DFT results

1. CaYSc2Se4 (P2/m), Y_i^0 center, 32-atom host supercell, chemical potentials taken from the elemental phases: HSE06 (remark: doubtful: it includes the strain energy of another functional's geometry) formation energy 4.1 eV
2. Nb5Ir7 (Pmm2), Ta_Nb center (site 2 of 3), 20% Ta-doped: HISS+SOC density of states within about 0.4 eV of the Fermi level 0.607 states/eV per atom